Calculated properties

At the LDA level, MgCdPbHgSe4 (I-4) shows a m_h* (harmonic average over directions) of 1.018 m_e.
At the r2SCAN+rVV10+SOC level, a Sn dopant on a Sb site in orthorhombic Mg₂Pt₅Sb (Pbam, no. 55) (1 out of 4) shows a density of states N(E) averaged over approximately E_F ± 0.4 eV of 0.320 states/eV per atom.
At the MACE-MPA-0 (machine-learned potential) level, PtPd2Ni4 (R3m) (remark: without LO-TO splitting) shows a highest Γ-point phonon frequency of 265 cm^-1.
According to HSE06, a Sn dopant on a Pd site in monoclinic SrZrPdTe₃ (P2₁/m, no. 11) (1 out of 4) has a calculated ε(lowest unoccupied) − ε(highest occupied) of 0.000 eV.